{"formula": "LaPSe4", "sg": "P21/m", "xc": "r2SCAN+rVV10", "remark": "has imaginary modes; without LO-TO splitting", "top zone-centre optical mode [cm⁻¹]": 473}
{"formula": "Sm2SCl4", "sg": "C2/c", "xc": "r2SCAN meta-GGA", "remark": "without LO-TO splitting", "top zone-centre optical mode [cm⁻¹]": 308}
{"formula": "ScNi2Si3 (scandium nickel silicide)", "sg": "I4/mmm", "xc": "r2SCAN meta-GGA", "remark": "without LO-TO splitting", "top zone-centre optical mode [cm⁻¹]": 468}
{"formula": "LaAgGeTe3", "sg": "P21/m", "xc": "r2SCAN+rVV10", "remark": "without LO-TO splitting", "top zone-centre optical mode [cm⁻¹]": 153}
{"formula": "TlPb2Cl5", "sg": "P21/c", "xc": "r2SCAN+rVV10", "remark": "without LO-TO splitting", "top zone-centre optical mode [cm⁻¹]": 219}
{"formula": "Mg2ZnSb2 (magnesium zinc antimonide)", "sg": "Ibam", "xc": "r2SCAN meta-GGA", "remark": "without LO-TO splitting", "top zone-centre optical mode [cm⁻¹]": 205}
{"formula": "tetragonal garnet CaGeO3", "xc": "r2SCAN meta-GGA", "remark": "without LO-TO splitting", "top zone-centre optical mode [cm⁻¹]": 821}
{"formula": "V2O3F", "sg": "Imma", "xc": "r2SCAN+U", "remark": "without LO-TO splitting", "top zone-centre optical mode [cm⁻¹]": 726}